Calculated properties

regular Ge–Ge pair bond in the near-interface region of GeO2 on Ge(001), 0.8 Å into the Ge from interface 2, at a site bonded to 3 Ge + 1 O; TASK (remark: one site in one model; shallow levels aren't counted); equilibrium charge state for any Fermi level position in the Ge gap: 0.00 e